Simulation summary

B<sub>2</sub>NbTa (No. 123) by DFT-PBEsol => Debye temperature from elastic wave velocities 587.1 K
rock-salt zinc selenide by DFT-PBEsol (remark: doubtful) => DOS within ~0.2 eV of E<sub>F</sub> 0.284 states/eV per atom